Compound & Case & Method & Remark & Segregation energy at the most stable site, relative to the most stable site in bulk Cu (negative = bound) [eV] \\
\hline
Ag solute at the Σ13(320)[001] symmetric tilt grain boundary of fcc Cu & areal solute density 1.45 atoms/nm² & r2SCAN & this method missed its lab check & -0.68 \\